Formula  System  Theory  Remark  A_iso(⁴⁷Ti) [MHz]
rutile (TiO₂)  Re_Ti defect, charge 0, spin 3/2, about D2h symmetry, nucleus: Ti with 6 O at 1.93 to 1.99 Å, 3.58 Å from the atom with the most spin, mean of 4 alike  PBEsol on HSE06 geometries  hardly checked against measurements for such a metal; much of the isotropic part may be the PAW potential's error; the orbital term is left out, and may be large  0.02